Rh2ZnAl in P4/mmm
functional: SCAN
DOS within ~0.2 eV of EF: 0.245 states/eV per atom
Fermi velocity averaged over the Fermi surface: 8.198 10⁵ m/s